Formula & Symmetry & System & Functional & Remark & Result \\
\hline
Au$_{4}$InSb$_{3}$O$_{8}$ & No. 166 & - & SevenNet-0 (machine-learned potential) & doubtful: the cell and its end members may not have kept one structure & energy of mixing ΔE$_{mix}$ (reference states: AuInO$_{2}$ and AuSbO$_{2}$, both in space group R$\bar{3}$m) 2.582 meV/atom \\
MgTiAu$_{4}$ & No. 123 & (110)-oriented surface, 9.6 Å thin film & PET-OMAD-S (machine-learned potential) & - & surface energy 1.11 J/m² \\
In$_{2}$Ga$_{2}$BAs$_{5}$ & No. 160 & (11$\bar{2}$0)-oriented surface, 4.0 Å thin film & DFT-r2SCAN & - & average nearest-neighbor distance ⟨d$_{NN}$⟩ 2.319 angstrom; film thickness measured between the outermost atomic centers 2.897 angstrom; smallest interatomic separation 1.998 angstrom \\
ZrZnGa$_{2}$ & No. 123 & - & r²SCAN-L & - & V/N 16.6 Å3/atom \\
BaMgAuAg & No. 160 & (11$\bar{2}$0)-oriented surface, 7.1 Å thin film & r²SCAN+SOC & doubtful & density of states within about 0.2 eV of the Fermi energy 0.505 states/eV per atom \\
MgScCu$_{2}$ & No. 225 & cadmium replacing magnesium, 1 of 8 replaced & SOGGA & - & substitution energy -0.11 eV \\
TiSi$_{3}$C$_{4}$ & No. 38 & neutral lithium at an interstitial site, 64-atom host supercell, chemical potentials taken from the elemental phases & DFT (LDA) & doubtful: it includes the strain energy of another functional's geometry & defect formation energy 0.43 eV \\
Rb2KNbO4 & I-42m & neutral H interstitial, 32-atom cell & HLE17 & - & maximum local spin moment 0.150 μ_B \\